formula & space group & system & theory & remark & result \\
\hline
Co5MoTi6 & Immm, no. 71 & - & MACE-MPA-0 (machine-learned potential) & without LO-TO splitting & highest zone-center phonon 303 cm-1 \\
ordered Ta0.5Nb1.5IrAl3 & P3m1, no. 156 & - & DFT-PBEsol & - & formation energy -0.61 eV/atom \\
MnGeCl4 & C2/m, no. 12 & - & r²SCAN+rVV10 & - & largest spin moment on one atom 4.564 μB \\
(110)-oriented AgZr2Sc2 surface & I4/mmm, no. 139 & 4.5 Å film & r²SCAN+D3(BJ) & doubtful & density of states within about 0.2 eV of the Fermi level 1.247 states/eV per atom \\
Sr4MgZn3 & Pmm2 & Hf substituting for Sr (next to 2 Mg and 5 Zn), 1 in 16 & r²SCAN+SOC & - & density of states within about 0.4 eV of the Fermi level 0.818 states/eV per atom \\
TiK2RbCl6 & R-3, no. 148 & - & DFT-HSE06 & - & density 2.215 g/cm³; mean distance to the nearest neighbour 2.668 Å; lattice constant a 7.839 Å; lattice constant c 17.93 Å; mean distance from K to its 6 nearest neighbours 3.206 Å; mean distance from Rb to its 6 nearest neighbours 3.258 Å \\
B-Ta2O5 & C2/c & Ag substituting for Ta, 1 in 8 & DFT-HSE06 & - & substitution energy 14.92 eV \\
ordered Cd0.5Zn0.5S0.375Se0.625 & P3m1, no. 156 & Sb_Se (site 2 of 5), 1 in 15 & DFT-r2SCAN & doubtful: the moment doesn't fit the electron count, so bands are partly filled on this k-mesh & net spin moment of the cell 0.750 μB; largest spin moment on one atom 0.231 μB \\